First-principles data

When the reaction Si-N + H2O → Si-OH + H-N of one molecule with one Si-N bond in non-crystalline SiCN hydrogenated to 21 at.% H (cell formula Si46N32C26H28) (at the TS geometry, for one 1.79 Å bond chosen as representative, with 4 N around the Si under attack and 3 Si around the leaving N, at 115° and 124° to the bond) is calculated with r2SCAN+rVV10 (remark: the glass is a bond-switching model), the Bader charge of the attacked Si is 2.99 e, the Bader charge of the leaving N is -2.16 e, the Bader charge of the molecule's O is -1.38 e and the Bader charge of the transferred H is 0.55 e.